Simulation summary

bare β-Ga2O3(010), surface O atom (bonded to 2 Ga, and to B of the adsorbate; level with the adsorbate-free surface's top heavy atom) beside reacted BCl3 (split into BCl2 (on Ga and O) and Cl (on Ga)), coverage 0.73 per nm² by r²SCAN on r²SCAN+rVV10 geometries (remark: the surface is metastable, as it has a lower form; other products may be lower) -> Bader atomic charge q(O) in the electronic ground state -1.44 e, q_Bader(O) with the core hole (hole charge included) -0.87 e
bixbyite indium oxide, Ti-on-In substitution next to an In monovacancy, Q = -2 e, one In site with CN = 6, d(In–O) = 2.18 Å, the other with CN = 6, d(In–O) = 2.13–2.23 Å by r2SCAN meta-GGA -> average net Bader charge of 2 oxygen atoms at a distance of 1.5 Å from the defect centre -1.19 e, average net Bader charge of 3 oxygen atoms at a distance of 2.8 Å from the defect centre -1.27 e, Bader charge on a single In atom at 2.8 Å from the defect centre 1.93 e, Bader charge on a single In atom at 2.9 Å from the defect centre 1.93 e, Bader charge on a single O atom at 3.0 Å from the defect centre -1.25 e, Bader charge on a single O atom at 3.2 Å from the defect centre -1.30 e
α-alumina (R-3c, rhombohedral), Ga-on-Al substitution next to a Cu interstitial defect, charge +1, atom: O with 3 Al at 1.85 to 1.98 Å and 1 Ga at 1.87 Å, 1.9 Å from the defect by r2SCAN meta-GGA -> ground-state q_Bader(O) -1.56 e, defect-induced change in the Bader charge on oxygen 0.12 e
hydroxylated hexagonal La2O3(0001) surface at a coverage of 10.0 OH nm⁻², surface O atom (bonded to H and 2 La, and to Al of the adsorbate; 0.2 Å above the adsorbate-free surface's top heavy atom) beside the adsorbed product of the step O-H* + AlCl3 → O-AlCl2* + HCl, θ = 0.83 nm⁻² by r²SCAN on r²SCAN+rVV10 geometries (remark: one of several forms of this termination; the surface is metastable, as it has a lower form; the product may have lower forms; a little less sure, as it converged slowly) -> q_Bader(O) with the core hole (hole charge included) -0.89 e